Simulation summary

With DFT-PBEsol, we obtain for La2In (P6_3/mmc, hexagonal) ((0001)-plane biaxial strain: +3%, cell clamped out of plane) a density of states within about 0.2 eV of the Fermi level of 1.610 states/eV per atom, an energy relative to the unstrained cell of 18.49 meV/atom and a mean in-plane stress, positive in tension of 2.994 GPa.